Relaxed structures from a DFT study of Ti on Si's site at the C core of the 30° Shockley partial in SiC (F-43m)

They can include metastable forms and reference structures, such as a clean host or a free molecule. Learned potentials proposed many of the starting structures, and made any amorphous part.

The defect in the dipole's cell (C288Si287Ti, charge -2), relaxed in r2SCAN:
576
Lattice="16.4965 -15.1155 0.7512 15.6266 15.1155 -0.6638 0 0 12.3218" pbc="T T T"
C 9.608 7.24 -0.281
Si 20.342 5.354 -0.166
C 20.324 7.231 -0.169
Si 11.405 7.856 -0.193
Si 22.095 7.878 -0.224
C 11.424 9.752 -0.17
Si 18.616 2.833 -0.082
C 13.223 4.712 -0.148
C 18.574 4.717 -0.125
Si 15.002 5.337 -0.125
C 14.989 7.226 -0.133
Si 16.771 7.855 -0.127
C 16.778 9.741 -0.1
Si 13.222 10.372 -0.107
Si 18.562 10.374 -0.117
C 18.591 12.258 -0.062
Si 11.615 0.292 0.023
C 13.267 12.262 -0.034
Si 15.07 12.898 -0.013
Si 9.952 -2.218 0.218
Si 20.632 -2.186 0.176
C 22.519 -5.327 0.313
C 24.321 -2.758 0.331
Si 8.235 -4.742 0.371
Si 24.314 -4.68 0.383
C 8.217 -2.893 0.365
C 6.461 -5.377 0.46
Si 4.757 -2.217 0.561
Si 26.149 -2.174 0.653
C 4.835 -0.327 0.677
Si 3.111 0.309 0.745
C 31.673 -0.322 0.853
Si 29.926 0.316 0.902
C 3.239 2.209 0.914
C 26.301 -0.286 0.956
Si 5.064 2.813 0.973
Si 26.522 2.894 1.138
C 5.097 4.718 1.052
C 26.546 4.762 1.169
Si 6.902 5.325 1.172
Si 8.707 7.875 1.234
C 8.726 2.303 1.254
C 24.75 2.348 1.257
C 10.527 4.719 1.318
Si 22.995 5.394 1.287
C 22.984 7.258 1.297
Si 10.536 2.818 1.357
Si 21.271 2.849 1.4
C 15.903 4.71 1.424
C 21.236 4.73 1.365
Si 12.311 5.336 1.374
Si 17.676 5.341 1.416
C 12.306 7.23 1.361
C 17.658 7.223 1.409
Si 14.093 7.853 1.404
Si 19.433 7.855 1.383
C 14.108 9.744 1.433
C 19.43 9.73 1.408
C 23.087 -0.308 1.489
Si 19.6 0.322 1.548
C 14.178 2.193 1.464
C 19.516 2.206 1.463
Si 15.946 2.823 1.468
Si 15.897 10.373 1.45
C 15.937 12.262 1.513
Si 17.733 12.9 1.502
C 12.521 -0.33 1.6
C 17.848 -0.318 1.579
Si 14.269 0.304 1.569
Si 24.726 0.53 1.592
C 14.397 -12.904 1.696
Si 16.184 -12.274 1.675
C 16.23 -10.382 1.733
Si 18.019 -9.756 1.743
Si 16.22 -4.72 1.736
C 16.176 -2.835 1.684
Si 12.597 -2.212 1.696
Si 17.942 -2.203 1.68
Ti 8.926 0.307 1.674
Si 12.691 -9.738 1.78
C 12.694 -7.861 1.796
C 18.032 -7.863 1.764
Si 14.466 -7.232 1.765
Si 19.821 -7.239 1.797
C 14.45 -5.35 1.75
C 19.812 -5.345 1.778
Si 10.885 -4.729 1.809
Si 21.597 -4.71 1.825
C 10.85 -2.858 1.769
C 21.557 -2.82 1.761
Si 23.333 -2.157 1.783
C 23.413 -7.875 1.911
Si 9.134 -7.236 1.89
C 9.121 -5.371 1.899
C 25.219 -5.326 1.96
Si 5.579 -4.755 2.024
Si 7.358 -2.271 1.968
Si 27.026 -4.726 2.11
C 5.584 -2.899 2.072
C 7.322 -0.495 2.134
C 27.065 -2.833 2.188
Si 28.884 -2.217 2.265
C 2.198 -0.32 2.277
Si 0.45 0.313 2.325
Si 5.753 0.285 2.276
C 29.025 -0.323 2.419
Si 27.295 0.322 2.506
C 5.941 2.187 2.529
C 27.376 2.222 2.647
Si 25.661 5.386 2.73
Si 7.776 2.765 2.757
Si 23.889 2.95 2.825
C 7.797 4.691 2.765
C 23.876 4.799 2.816
Si 9.598 5.32 2.831
C 9.606 7.233 2.802
C 11.47 2.168 2.948
C 22.163 2.226 2.94
C 13.216 4.703 2.932
Si 20.342 5.351 2.914
C 14.986 7.222 2.947
C 20.323 7.227 2.911
Si 11.402 7.853 2.887
Si 22.096 7.867 2.857
C 11.42 9.752 2.912
Si 22.223 0.334 3.039
C 16.857 2.197 3.019
Si 13.252 2.809 2.979
Si 18.617 2.832 2.997
C 18.574 4.715 2.955
Si 14.997 5.332 2.956
Si 16.768 7.852 2.954
C 16.775 9.739 2.981
Si 13.217 10.371 2.975
Si 18.559 10.37 2.965
C 13.259 12.263 3.049
C 18.588 12.257 3.023
C 15.195 -0.322 3.118
C 20.488 -0.308 3.116
Si 11.606 0.269 3.143
Si 16.943 0.311 3.103
Si 15.061 12.898 3.068
C 17.055 -12.904 3.203
Si 18.857 -12.279 3.215
C 13.514 -2.845 3.238
C 18.857 -2.832 3.245
Si 15.269 -2.207 3.21
Si 13.528 -12.268 3.254
C 13.567 -10.38 3.304
C 18.904 -10.383 3.282
Si 15.347 -9.751 3.281
Si 20.704 -9.765 3.336
C 15.356 -7.863 3.301
Si 11.803 -7.237 3.347
Si 17.137 -7.235 3.3
C 11.788 -5.366 3.337
C 17.123 -5.348 3.285
Si 13.551 -4.725 3.29
Si 18.902 -4.719 3.301
Si 9.97 -2.263 3.348
Si 20.629 -2.193 3.261
C 9.923 -0.435 3.341
C 10.032 -7.868 3.406
C 20.72 -7.863 3.352
Si 22.515 -7.237 3.426
C 22.52 -5.325 3.394
C 24.329 -2.748 3.408
C 6.46 -5.386 3.545
Si 8.238 -4.764 3.473
Si 24.317 -4.676 3.463
C 8.222 -2.908 3.499
Si 4.752 -2.227 3.647
Si 26.178 -2.186 3.73
C 4.83 -0.334 3.801
Si 3.096 0.309 3.849
C 31.654 -0.322 3.933
C 26.415 -0.319 4.048
Si 29.906 0.316 3.989
Si 24.771 0.527 3.956
C 3.234 2.208 4.003
Si 5.054 2.818 4.063
C 5.093 4.72 4.139
Si 26.536 2.9 4.221
C 26.551 4.765 4.249
C 24.779 2.341 4.342
Si 6.897 5.324 4.264
Si 8.704 7.872 4.316
C 8.744 2.103 4.382
C 10.512 4.685 4.4
C 21.234 4.728 4.446
Si 22.993 5.39 4.376
C 12.299 7.218 4.441
C 22.984 7.249 4.38
C 14.184 2.192 4.541
C 19.513 2.206 4.543
Si 10.539 2.775 4.452
Si 15.95 2.824 4.546
Si 21.267 2.848 4.484
C 15.904 4.71 4.503
Si 12.303 5.321 4.455
Si 17.677 5.34 4.495
C 17.657 7.222 4.489
Si 14.089 7.846 4.484
Si 19.433 7.852 4.463
C 14.103 9.738 4.512
C 19.429 9.728 4.489
Si 15.892 10.369 4.53
C 23.195 -0.272 4.595
Si 14.3 0.304 4.646
Si 19.59 0.321 4.637
C 15.927 12.257 4.592
Si 17.716 12.898 4.582
C 12.574 -0.338 4.676
C 17.842 -0.318 4.662
C 14.39 -12.904 4.776
Si 16.178 -12.273 4.756
C 16.227 -10.381 4.813
Si 18.017 -9.754 4.824
C 18.031 -7.861 4.844
Si 14.466 -7.233 4.846
C 14.45 -5.351 4.832
Si 16.22 -4.72 4.817
C 16.177 -2.836 4.765
C 21.573 -2.807 4.841
Si 12.621 -2.223 4.777
Si 17.941 -2.203 4.762
Si 8.927 0.209 4.795
Si 12.694 -9.737 4.861
C 12.695 -7.862 4.878
Si 19.821 -7.236 4.879
C 19.815 -5.34 4.859
Si 10.902 -4.761 4.895
Si 21.603 -4.703 4.906
C 10.888 -2.902 4.859
Si 23.362 -2.139 4.871
C 23.41 -7.877 4.995
Si 9.143 -7.265 4.966
C 9.142 -5.417 4.97
C 25.216 -5.328 5.042
Si 5.578 -4.764 5.107
Si 7.35 -2.312 5.102
Si 27.022 -4.728 5.196
C 5.577 -2.901 5.161
C 27.058 -2.835 5.281
Si 28.875 -2.211 5.353
C 2.163 -0.322 5.355
Si 0.43 0.315 5.402
Si 5.704 0.278 5.397
C 28.998 -0.317 5.519
Si 27.246 0.335 5.605
C 5.945 2.174 5.609
C 7.336 -0.505 5.68
C 27.373 2.228 5.733
C 7.803 4.665 5.835
Si 25.66 5.378 5.814
Si 7.795 2.735 5.851
Si 23.895 2.905 5.895
C 23.881 4.773 5.892
Si 9.599 5.312 5.912
C 9.605 7.227 5.881
Si 22.095 7.863 5.937
C 11.5 2.178 6.03
C 22.16 2.225 6.016
C 13.222 4.707 6.012
C 18.574 4.715 6.036
Si 15.001 5.335 6.036
Si 20.341 5.349 5.995
C 14.986 7.223 6.027
C 20.323 7.225 5.991
Si 11.401 7.848 5.968
Si 16.767 7.852 6.034
C 11.42 9.746 5.991
Si 18.553 10.367 6.045
Si 22.257 0.345 6.103
C 16.858 2.198 6.101
Si 13.268 2.817 6.059
Si 18.618 2.833 6.078
C 16.771 9.737 6.061
Si 13.217 10.368 6.054
C 18.568 12.25 6.1
C 13.26 12.259 6.127
Si 15.059 12.897 6.149
C 15.2 -0.322 6.207
C 20.504 -0.302 6.18
Si 11.67 0.286 6.19
Si 16.947 0.311 6.189
C 17.048 -12.903 6.284
Si 13.524 -12.268 6.338
Si 18.849 -12.275 6.299
C 13.522 -2.846 6.326
C 18.859 -2.829 6.324
Si 15.275 -2.207 6.295
Si 20.632 -2.186 6.337
C 9.979 -0.375 6.273
C 13.566 -10.38 6.386
C 18.899 -10.381 6.364
Si 15.346 -9.751 6.363
Si 20.7 -9.767 6.421
C 15.356 -7.863 6.382
C 20.718 -7.864 6.435
Si 11.805 -7.245 6.434
Si 17.136 -7.234 6.381
C 11.794 -5.375 6.428
C 17.123 -5.346 6.366
Si 13.555 -4.727 6.375
Si 18.903 -4.717 6.381
Si 9.999 -2.264 6.391
C 10.033 -7.876 6.493
Si 22.512 -7.238 6.508
C 22.517 -5.328 6.476
Si 8.264 -4.824 6.531
Si 24.313 -4.681 6.545
C 8.281 -3.007 6.526
C 24.32 -2.758 6.493
C 6.467 -5.393 6.621
Si 4.716 -2.226 6.727
Si 26.148 -2.174 6.814
C 4.736 -0.336 6.862
Si 3.045 0.314 6.927
C 31.654 -0.323 7.013
C 26.301 -0.286 7.117
Si 29.914 0.317 7.062
C 3.227 2.21 7.083
Si 5.06 2.803 7.148
C 5.094 4.709 7.22
Si 26.522 2.892 7.301
C 26.546 4.76 7.335
Si 6.902 5.312 7.341
C 7.374 -0.515 7.43
C 24.75 2.346 7.419
Si 22.995 5.388 7.449
Si 8.705 7.87 7.395
C 8.784 2.139 7.458
Si 10.563 2.799 7.531
C 10.524 4.699 7.479
C 21.236 4.728 7.527
Si 12.311 5.329 7.536
C 12.303 7.224 7.522
C 22.986 7.25 7.458
Si 19.436 7.856 7.543
C 14.188 2.195 7.624
C 19.517 2.206 7.624
Si 15.952 2.826 7.628
Si 21.271 2.848 7.562
C 15.906 4.712 7.584
Si 17.678 5.342 7.576
C 17.659 7.225 7.569
Si 14.091 7.85 7.565
C 14.104 9.74 7.594
C 19.434 9.733 7.565
Si 15.892 10.37 7.612
C 17.853 -0.317 7.743
C 23.087 -0.308 7.651
Si 9.014 0.252 7.719
Si 14.294 0.307 7.731
Si 19.603 0.322 7.711
C 15.925 12.258 7.674
Si 17.713 12.898 7.666
Si 16.176 -12.271 7.838
C 16.181 -2.835 7.849
Si 17.945 -2.202 7.843
C 12.557 -0.331 7.759
Si 24.726 0.529 7.754
C 14.391 -12.903 7.857
C 16.226 -10.38 7.894
Si 18.014 -9.753 7.906
Si 12.692 -9.742 7.944
C 18.029 -7.861 7.926
Si 14.467 -7.234 7.928
C 14.453 -5.352 7.916
C 19.81 -5.343 7.94
Si 16.222 -4.72 7.899
C 10.88 -2.871 7.933
C 21.556 -2.819 7.922
Si 12.622 -2.215 7.859
Si 23.333 -2.157 7.944
C 12.695 -7.866 7.963
Si 19.817 -7.237 7.96
Si 10.898 -4.746 7.974
Si 21.596 -4.708 7.986
Si 7.379 -2.311 8.019
C 23.412 -7.884 8.071
Si 9.144 -7.261 8.054
C 9.142 -5.41 8.061
C 25.218 -5.329 8.121
Si 5.584 -4.754 8.18
C 5.594 -2.887 8.216
Si 27.024 -4.728 8.271
C 27.062 -2.834 8.35
Si 28.881 -2.218 8.427
C 2.148 -0.324 8.44
Si 5.818 0.243 8.351
Si 0.421 0.316 8.489
C 29.022 -0.324 8.583
Si 27.293 0.322 8.67
C 5.99 2.147 8.676
C 27.374 2.222 8.811
Si 7.823 2.738 8.932
C 7.81 4.671 8.911
Si 25.662 5.387 8.898
Si 23.89 2.95 8.988
C 23.877 4.8 8.979
Si 9.604 5.318 8.992
C 9.607 7.232 8.961
Si 11.403 7.853 9.049
Si 22.098 7.873 9.016
C 11.496 2.187 9.111
C 22.163 2.226 9.102
Si 13.267 2.819 9.142
C 13.224 4.71 9.093
C 18.575 4.717 9.116
Si 15.003 5.337 9.116
Si 20.343 5.354 9.075
C 14.989 7.225 9.108
C 20.326 7.231 9.071
Si 16.77 7.855 9.114
C 16.777 9.74 9.14
C 11.42 9.752 9.072
Si 13.217 10.371 9.137
Si 18.56 10.373 9.123
Si 22.224 0.335 9.202
C 16.859 2.199 9.182
Si 18.618 2.834 9.159
C 13.258 12.263 9.211
C 18.588 12.256 9.173
Si 15.059 12.898 9.232
C 9.875 -0.345 9.305
C 15.2 -0.32 9.285
C 20.488 -0.307 9.279
Si 11.616 0.295 9.264
Si 16.947 0.313 9.268
C 17.046 -12.902 9.365
Si 13.526 -12.268 9.418
Si 18.85 -12.274 9.379
C 18.899 -10.38 9.444
Si 15.346 -9.751 9.445
C 17.123 -5.347 9.448
C 13.518 -2.842 9.406
C 18.857 -2.83 9.408
Si 15.273 -2.205 9.375
Si 20.629 -2.191 9.423
C 13.566 -10.38 9.468
Si 20.701 -9.767 9.499
C 15.356 -7.863 9.465
C 20.719 -7.863 9.512
Si 11.804 -7.237 9.514
Si 17.136 -7.234 9.463
C 11.792 -5.365 9.505
Si 13.553 -4.723 9.456
Si 18.902 -4.718 9.463
Si 9.964 -2.227 9.458
C 10.033 -7.867 9.579
Si 22.514 -7.236 9.583
C 22.519 -5.324 9.552
Si 8.244 -4.757 9.6
Si 24.316 -4.677 9.623
C 8.234 -2.899 9.573
C 24.329 -2.747 9.569
C 6.466 -5.377 9.698
Si 4.753 -2.217 9.798
Si 26.177 -2.186 9.892
C 4.821 -0.333 9.885
Si 3.097 0.308 9.972
C 31.649 -0.322 10.102
Si 24.772 0.528 10.119
C 26.415 -0.319 10.211
Si 29.904 0.316 10.155
C 3.241 2.207 10.152
Si 5.074 2.796 10.215
C 5.099 4.71 10.287
Si 26.536 2.901 10.386
C 26.551 4.768 10.415
Si 6.902 5.329 10.409
C 8.777 2.162 10.54
C 24.779 2.342 10.505
Si 22.993 5.398 10.537
C 22.984 7.261 10.541
Si 8.705 7.876 10.473
Si 10.553 2.803 10.614
Si 21.267 2.851 10.645
C 10.525 4.706 10.56
C 21.235 4.732 10.607
Si 12.311 5.332 10.616
C 12.306 7.227 10.602
C 17.66 7.225 10.649
Si 14.094 7.852 10.645
Si 19.436 7.859 10.623
C 19.434 9.734 10.646
C 14.185 2.197 10.705
C 19.513 2.208 10.705
Si 15.951 2.826 10.709
C 15.906 4.712 10.665
Si 17.678 5.343 10.656
C 14.108 9.742 10.673
Si 15.898 10.372 10.691
Si 17.733 12.9 10.741
C 12.541 -0.325 10.821
C 17.841 -0.317 10.826
C 23.196 -0.271 10.757
Si 8.933 0.263 10.826
Si 14.282 0.308 10.802
Si 19.589 0.323 10.8
C 15.937 12.261 10.752
C 14.389 -12.904 10.939
Si 16.177 -12.273 10.919
C 16.176 -2.835 10.93
Si 12.603 -2.21 10.934
Si 17.94 -2.202 10.925
C 16.227 -10.381 10.976
Si 18.016 -9.753 10.986
Si 12.694 -9.735 11.025
C 12.695 -7.859 11.043
C 18.032 -7.86 11.006
Si 14.467 -7.231 11.009
Si 19.821 -7.235 11.039
C 14.45 -5.349 10.996
C 19.815 -5.34 11.02
Si 10.889 -4.732 11.047
Si 16.22 -4.719 10.98
C 10.86 -2.865 10.997
C 21.574 -2.806 11.002
Si 23.362 -2.139 11.032
C 7.335 -0.463 10.97
C 23.411 -7.872 11.145
Si 9.135 -7.236 11.131
C 9.125 -5.372 11.132
Si 21.603 -4.702 11.066
Si 7.352 -2.237 11.141
C 25.217 -5.325 11.201
Si 5.583 -4.745 11.262
C 5.588 -2.887 11.303
Si 27.024 -4.727 11.357
C 27.059 -2.834 11.443
Si 28.877 -2.211 11.515
C 2.194 -0.321 11.507
Si 5.803 0.274 11.464
Si 0.45 0.314 11.562
C 29 -0.317 11.685
Si 27.248 0.335 11.768
C 5.968 2.182 11.761
C 27.375 2.228 11.895
Si 7.799 2.786 11.991
C 7.798 4.708 11.974
Si 25.657 5.39 11.975
Si 23.895 2.91 12.056
C 23.881 4.779 12.053
Si 9.599 5.329 12.068
C 11.492 2.19 12.191
C 22.16 2.227 12.177
Si 13.261 2.82 12.222
C 9.927 -0.375 12.331
C 20.504 -0.302 12.341
Si 16.935 0.311 12.349
Si 22.257 0.346 12.264
C 16.855 2.198 12.263
C 17.056 -12.904 12.442
C 15.181 -0.32 12.366
Si 13.526 -12.268 12.501
Si 18.859 -12.279 12.453
C 13.568 -10.379 12.548
C 18.904 -10.383 12.522
Si 15.347 -9.751 12.525
C 15.357 -7.863 12.544
Si 17.137 -7.235 12.543
C 17.124 -5.347 12.527
Si 13.547 -4.72 12.534
Si 18.904 -4.718 12.542
C 13.505 -2.839 12.484
C 18.859 -2.829 12.486
Si 15.263 -2.205 12.454
Si 20.706 -9.77 12.573
C 20.721 -7.865 12.591
Si 11.8 -7.231 12.592
C 11.782 -5.357 12.583
C 10.026 -7.857 12.654
Si 22.515 -7.238 12.663
